First-principles data

TiNbSiGe (space group Cm), (010) surface, 9.1-Å-thick slab
functional: PBE
γ_surf: 1.67 J/m²

PtGe2 (platinum digermanide) (space group Pnnm), (010) surface, 15.5-Å-thick slab
functional: LDA
remark: doubtful: it includes the strain energy of another functional's geometry
γ_surf: 1.37 J/m²